Computed values

gas-phase reaction Y(allyl)3 → Y(allyl)2 + allyl by a collision-limit estimate on PBE0-D3(BJ) (remark: not checked against measurements) → log10 k$_∞$ (s⁻¹), upper bound, 200 °C -12.5, log10 k$_∞$ (s⁻¹), upper bound, 300 °C -6.8, log10 k$_∞$ (s⁻¹), upper bound, 400 °C -2.9
orthorhombic WP, r2SCAN structure, axes b < a < c by DFT-HSE06 → specific Sharvin conductance, (001) plane 0.295 ×10¹⁵ S/m², specific Sharvin conductance, (100) plane 0.474 ×10¹⁵ S/m², specific Sharvin conductance, (010) plane 0.414 ×10¹⁵ S/m², specific Sharvin conductance, (110) plane 0.435 ×10¹⁵ S/m², specific Sharvin conductance, (101) plane 0.408 ×10¹⁵ S/m², specific Sharvin conductance, (011) plane 0.404 ×10¹⁵ S/m²